First-principles data

Ni2Co3 (space group I4/mmm), on the lattice of Rh2Co3 by MVS → magnetic moment 1.5 Bohr magnetons per atom; vs measured: unstrained Co0.6Ni0.4 (alloy, Fm-3m): saturation moment per atom = 1.33 μB